Ca$_{5}$Pd$_{4}$Au in P4/mmm, (110) facet, 9.9 Å thick film
functional: hybrid DFT (HSE06)
computed band gap: 0.00 eV

TiNb2Mo6 in P-31m
functional: DFT-PBEsol
energy of formation: -0.10 eV per atom

Mg4Ru2AlIn in C2/m
functional: TM
density of states within about 0.4 eV of the Fermi level: 0.545 states/eV per atom

Pd$_{16}$Te$_{15}$Cl in P$\bar{6}$m2
functional: DFT-PBEsol
density of states within about 0.4 eV of the Fermi level: 0.524 states/eV per atom